## tetragonal Pu$_{2}$InGe (P4/mmm)
LDA results
remark: not the ground state
enthalpy of formation: -0.36 eV per atom

## orthorhombic La$_{3}$Rh$_{4}$Sn$_{4}$ (Immm)
PBEsol results
enthalpy of formation: -0.73 eV per atom

## Mn$_{2}$AlB$_{2}$ MAB phase
r2SCAN results
remark: doubtful: it includes the strain energy of another functional's geometry
enthalpy of formation: -0.34 eV per atom

## tetragonal TaAu$_{2}$Cu (P4/mmm)
LAK results
remark: doubtful: it includes the strain energy of another functional's geometry
enthalpy of formation: 0.04 eV per atom

## trigonal Sb$_{2}$AgTe$_{4}$ (P3m1)
HSE06 results
remark: doubtful: it includes the strain energy of another functional's geometry
enthalpy of formation: 0.06 eV per atom

## rhombohedral ordered In$_{0.75}$Ga$_{0.25}$As (R$\bar{3}$m)
r2SCAN results
enthalpy of formation: -0.12 eV per atom

## monoclinic In$_{3}$B$_{2}$As$_{2}$Sb$_{3}$ (Cm)
r2SCAN results
enthalpy of formation: 0.13 eV per atom

## rhombohedral CAl$_{4}$Br$_{6}$O (R3m)
rVV10 results
enthalpy of formation: -0.90 eV per atom

## Al4SiC4 (P63mc)
r2SCAN results
enthalpy of formation: -0.25 eV per atom

## rhombohedral Ga$_{3}$Al$_{5}$P$_{7}$As (R3m)
PBEsol results
enthalpy of formation: -0.49 eV per atom

## trigonal SnHg$_{2}$STe$_{2}$ (P3m1)
r2SCAN results
enthalpy of formation: -0.19 eV per atom

## monoclinic In$_{3}$Ga$_{5}$N$_{7}$Sb (Pm)
PET-OMat-S (machine-learned potential) results
enthalpy of formation: -0.12 eV per atom

## AlFe4U (F-43m)
MACE-MPA-0 (machine-learned potential) results
enthalpy of formation: -0.06 eV per atom

## hexagonal PbZnSSe (P6$_{3}$mc)
MACE-MPA-0 (machine-learned potential) results
enthalpy of formation: -0.53 eV per atom

## V3Zn (Pm-3m)
r2SCAN results
enthalpy of formation: 0.03 eV per atom

## hexagonal PrPtPdAl (P6$_{3}$mc)
PBEsol results
enthalpy of formation: -0.94 eV per atom

## monoclinic AgCu$_{3}$Se$_{2}$ (C2/m)
PBEsol results
enthalpy of formation: -0.04 eV per atom

## PdCu2In2 (R-3m)
r²SCAN+D3(BJ) results
enthalpy of formation: -0.16 eV per atom

## tetragonal Ru$_{2}$N (I4$_{1}$/amd)
RPA@r²SCAN results
enthalpy of formation: 0.52 eV per atom

## orthorhombic ScTiNb$_{2}$Si$_{2}$ (Ima2)
PBEsol results
enthalpy of formation: -0.63 eV per atom

## monoclinic ordered TiS$_{0.8}$Se$_{1.2}$ (C2/m), C2/m-ordered, unlike-pair fraction 23%
TM results
remark: doubtful: it includes the strain energy of another functional's geometry
enthalpy of formation: -1.27 eV per atom

## rhombohedral AlB$_{4}$Sb$_{3}$As$_{2}$ (R3m)
SCAN+rVV10 results
enthalpy of formation: 0.32 eV per atom

## hexagonal NbW$_{4}$CrN$_{6}$ (P$\bar{6}$m2), ferromagnetic order
SCAN results
remark: doubtful: it includes the strain energy of another functional's geometry
enthalpy of formation: -0.36 eV per atom

## FeCo2PdNi4 (P-4m2)
PBEsol results
enthalpy of formation: 0.00 eV per atom